Computed values

Calculations on the 180° domain wall on the (31-40) plane in wurtzite ZnO (IDB* model, kink interval 3½ cells, step mechanism: kink motion, biaxial strain (in the plane perpendicular to the polarization axis): +5%) with r²SCAN+rVV10 (remark: this method missed its lab check) yield an excess length normal to the domain wall of 4 pm.
Calculations on the 180° domain wall on (11-20) in wurtzite MgSe (the armchair inversion boundary, at +3% biaxial strain across the polar axis) with r²SCAN+rVV10 (remark: this method missed its lab check) yield an excess length normal to the domain wall of 8 pm.
With r²SCAN+rVV10, we obtain for the 180° domain wall on the (21-30) plane in wurtzite AlP (IDB* model, kink interval 2½ cells, step mechanism: kink motion, biaxial strain (in the plane perpendicular to the polarization axis): +3%) (remark: this method missed its lab check) an excess length normal to the domain wall of 7 pm.
Calculations on the 180° domain wall on (21-30) in wurtzite AlN (an IDB* with a kink every 2½ cells, whose step moves those kinks, at +1% biaxial strain across the polar axis) with r²SCAN+rVV10 (remark: this method missed its lab check) yield an excess length normal to the domain wall of 4 pm.
Calculations on the 180° domain wall on the (31-40) plane in wurtzite GaP (IDB* inversion domain boundary, kinks every 3½ unit cells, wall step by motion of these kinks) with r²SCAN+rVV10 (remark: this method missed its lab check) yield an excess length normal to the domain wall of 8 pm.
With r²SCAN+rVV10, we obtain for the 180° domain wall on (10-10) in wurtzite InN (the zigzag inversion boundary IDB*) (remark: this method missed its lab check; one structure has almost no gap) an excess length normal to the domain wall of 6 pm.
With r²SCAN+rVV10, we obtain for the 180° domain wall on the (11-20) plane in wurtzite MgS (armchair IDB, -3% biaxial strain in the c-plane) (remark: this method missed its lab check) an excess length normal to the domain wall of 9 pm.
Calculations on the 180° domain wall on the (11-20) plane in wurtzite BeO (armchair IDB, +4% biaxial strain in the c-plane) with r²SCAN+rVV10 (remark: this method missed its lab check) yield an excess length normal to the domain wall of 3 pm.